Simulation summary

- lanthanum gallium nitride LaGaN (R-3m): r²SCAN resistivity times mean free path along worst axis 520 ×10⁻¹⁶ Ω m²
- Sr-Pt-Sn compound Sr<sub>3</sub>PtSn<sub>2</sub> (Pnma): r²SCAN resistivity times mean free path along worst axis 108 ×10⁻¹⁶ Ω m²
- NiPdPtSn (P4/nmm): r²SCAN resistivity times mean free path along worst axis 14.0 ×10⁻¹⁶ Ω m²
- BaPd3Au9 (C2/m): r²SCAN resistivity times mean free path along worst axis 23.1 ×10⁻¹⁶ Ω m²
- Ni-Cu-Sn compound NiCuSn (P4<sub>2</sub>/mmc): r²SCAN resistivity times mean free path along worst axis 14.5 ×10⁻¹⁶ Ω m²
- Ba-Pd-In compound BaPd<sub>2</sub>In<sub>2</sub> (C2/m): r²SCAN resistivity times mean free path along worst axis 28.4 ×10⁻¹⁶ Ω m²
- La-Au compound LaAu<sub>4</sub> (I4/mmm): r²SCAN resistivity times mean free path along worst axis 20.4 ×10⁻¹⁶ Ω m²
- Fe-Rh-Zn compound FeRh<sub>4</sub>Zn<sub>3</sub> (Pmmm): r²SCAN resistivity times mean free path along worst axis 36.3 ×10⁻¹⁶ Ω m²